MACE-MPA-0 (machine-learned potential) run on β-NaFeO2-type ZnGeN2, (100) surface, 5.5-Å-thick slab finished: γ_surf = 1.4 J/m^2
MACE-MPA-0 (machine-learned potential) run on tungsten nitride WN (P63mc, no. 186), (10-10) surface, 5.0-Å-thick slab finished: γ_surf = 1.6 J/m^2
rigid-ion Morse (force field) run on GeSiO4 (P21/c, no. 14), (001) surface, 4.7-Å-thick slab finished: γ_surf = 1.7 J/m^2
DFT-LDA run on Ni2PAs (P-6m2), (11-20) surface, 8.7 Å film finished: γ_surf = 1.4 J/m^2
DFT (PBE) run on Ni-Cu compound NiCu (P-6m2, no. 187), (11-20) surface, 8.6-Å-thick slab (remark: doubtful: it includes the strain energy of another functional's geometry) finished: γ_surf = 1.9 J/m^2
DFT (PBEsol) run on iron antimonide FeSb2 (Pnnm, no. 58), (001) surface, 4.7-Å-thick slab (remark: doubtful) finished: γ_surf = 1.1 J/m^2
DFT (PBEsol) run on Mg4ZnO5 (C2/m), (100) surface, 8.6 Å film finished: γ_surf = 3.1 J/m^2
MACE-MPA-0 (machine-learned potential) run on bcc Fe (Im-3m), (110) surface, 4.0 Å film finished: γ_surf = 2.3 J/m^2 [experiment: Fe (Im-3m): mean surface energy = 2.1 J/m² (generally measured just below the melting point)]
PBE+D4 run on sodium gold telluride NaAuTe (P63/mmc, no. 194), (11-20) surface, 4.7-Å-thick slab (remark: doubtful: it includes the strain energy of another functional's geometry) finished: γ_surf = 0.4 J/m^2
DFT (PBEsol) run on In2AsP (P3m1, no. 156), (11-20) surface, 4.2-Å-thick slab finished: γ_surf = 0.5 J/m^2
PET-MAD-S 1.6 (machine-learned potential) run on GeSiP2 (Cm), (010) surface, 6.9 Å film finished: γ_surf = 0.5 J/m^2
PET-OMAD-S (machine-learned potential) run on ZnSiSb2 (R3m, no. 160), (11-20) surface, 8.5-Å-thick slab finished: γ_surf = 0.5 J/m^2
DFT (PBEsol) run on moganite (SiO2), (001) surface, 3.4-Å-thick slab finished: γ_surf = 0.9 J/m^2 [experiment: SiO2 (phase not stated): mean surface energy = 0.287 J/m² (surface free energy in vacuo)]
DFT (PBEsol) run on thallium sodium fluoride TlNaF2 (R-3m, no. 166), (11-20) surface, 7.0-Å-thick slab finished: γ_surf = 0.3 J/m^2
PET-OMat-S (machine-learned potential) run on Ir-Ni-Cu compound IrNi2Cu (Pmmm, no. 47), (110) surface, 4.2-Å-thick slab finished: γ_surf = 1.9 J/m^2
DFT (r2SCAN) run on Pb2Sn4Se3Te3 (P2/m, no. 10), (110) surface, 7.6-Å-thick slab (remark: doubtful: it includes the strain energy of another functional's geometry) finished: γ_surf = 0.3 J/m^2